N/Mo(211) with 6.2 N atoms nm⁻² adsorbed on the originally clean surface, 0.97 nm² cell / r²SCAN+rVV10 (remark: from a provisional projection; r2SCAN+rVV10's magnetism here may be an artefact) / mean ICOHP of the intact back bonds to Mo before the modification (surface Mo bonded to 1 N of the added atoms): -2.13 eV / mean ICOHP of the intact back bonds to Mo after the modification (surface Mo bonded to 1 N of the added atoms): -1.86 eV
(010)-oriented α-MoO3 with 10.8 HCl/nm² adsorbed on a previously adsorbate-free surface, 1.29 nm² cell / r²SCAN+rVV10 (remark: a rebuilt layer, which a real surface needn't reach; from a provisional projection; the slab may be too thin) / mean ICOHP of the intact back bonds to Mo before the modification (lifted surface O bonded to 2 H of the added atoms): -2.73 eV / mean ICOHP of the intact back bonds to Mo after the modification (lifted surface O bonded to 2 H of the added atoms): -3.30 eV